SrNb₆Sn₆ [P6/mmm] by optB88-vdW => average DOS within approximately ±0.4 eV of the Fermi level 0.592 states/eV per atom